Simulation summary

When the band of the antisymmetric C-H stretch of CH3 bonded to N (the lower in wavenumber of 2 such; 6 modes per cell) at the reacting site after the step O-Mo(NMe2)3* → O-MoH(NMe2)2* + MeN=CH2 (earlier: Mo(NMe2)4 binds at O-H and loses NMe2 as HNMe2) on α-cristobalite SiO2(101) slab bearing 4.9 single silanols (≡Si-OH) per square nanometer of surface (in-plane cell area of 1.6 nm²) is calculated with GGA-PBEsol (remark: not checked against measurements; the product may have lower forms; rough, from few k-points), the in-plane infrared intensity Ix + Iy per cell is 390 km/mol.
We ran r2SCAN+rVV10 on the band of the antisymmetric Si-N stretch of N bonded to Hf and two Si (one mode per cell) at the reacting site before the step N-H* + N-Hf(NH2)3* → (N)2Hf(NH2)2* + NH3 (earlier: HfCl4 binds at N-H and loses Cl as HCl, then NH3 replaces the grafted group's Cl with NH2, releasing HCl (three times)) on (0001)-oriented β-Si3N4 with 6.0 NH2 and 6.0 NH surface species per nm² (in-plane cell area of 1.5 nm²) (remark: not checked against measurements) and found that its surface-normal component of the infrared intensity per cell is 56 km/mol.
When the band of the rock of SiH2 bonded to C and Si (mixed with the motion of the slab's own bonds; one mode per cell) at the reacting site after the step SiH3CH3(g) → SiH2CH3* + H* (at the two atoms of one dimer (bare Si and bare Si)) on bare Si(001)-2×1 (in-plane cell area of 2.4 nm²) is calculated with r2SCAN+rVV10 (remark: not checked against measurements; the product may have lower forms), the surface-normal component of the infrared intensity per cell is 0.3 km/mol.
When the band of the bend of NH bonded to Al and Hf (mixed with the Al-N stretch of NH2 bonded to Al; the lower in wavenumber of 2 such; one mode per cell) at the reacting site after the step N-H* + HfCl4 → N-HfCl3* + HCl on AlN(10-10), with one NH2 on each top Al and one H on each top N (0.9 nm² cell) is calculated with HSE06-D3(BJ) (remark: not checked against measurements; this method's intensities are noisy here, and weak ones by twofold or more; the product may have lower forms), the surface-normal component of the infrared intensity per cell is 11 km/mol.
When the band of the scissor of NH2 bonded to two Mo (one mode per cell) at the reacting site after the step NH3 → NH2* + H* (NH3 dissociates at a bond to H) on O-covered Mo(110) (2×1, 0.5 ML, threefold hollows) (in-plane cell area of 1.1 nm²) is calculated with rev-vdW-DF2 (remark: not checked against measurements; the product may have lower forms), the surface-normal component of the infrared intensity per cell is 31 km/mol.